We ran r2SCAN+rVV10 on a surface Zn atom (bonded to 3 O, and to N of the adsorbate; 1.0 Å below the adsorbate-free surface's top heavy atom) beside the adsorbed product of the step Hf(NMe2)3* → Hf(NMe2)2* + NMe2* (earlier: Hf(NMe2)4 dissociates at its bond to NMe2) on pristine am-InGaZnO$_4$ surface (at a coverage of 0.86/nm²) (remark: one small patch, and a learned potential made the glass; the product may have lower forms) and found that its length of the shortest zinc–oxygen bond is 1.86 Å, its Zn-O bond length (max) is 2.22 Å and its Zn(surface)-N(adsorbate) bond distance is 2.02 Å.